First-principles data

Q: What does hybrid DFT (HSE06) give for a complex of a chlorine dopant on an oxygen site and a strontium dopant on a zirconium site in monoclinic O2Zr (charge -2, spin 1/2, on the O site with 3 Zr at a mean 2.09 Å, about C1 symmetry, nucleus: Zr with 7 O at 2.05 to 2.27 Å, 5.57 Å from the atom with the most spin) (remark: hardly checked against measurements for such a metal; the orbital term is left out, and may be large; the isotropic part lacks core polarization)?
A: The anisotropic component (A∥ − A_iso)/2 of the ⁹¹Zr hyperfine tensor is 0.30 MHz.